amorphous HfO2 with 0.8 HF nm⁻² adsorbed on the clean surface, 1.20 nm² surface cell | r2SCAN+rVV10 (remark: one patch of a glass that a learned potential made) | average Bader charge on added H atoms coordinated to 1 O: 0.60 e | mean H-O bond distance for added H coordinated to 1 O: 0.961 Å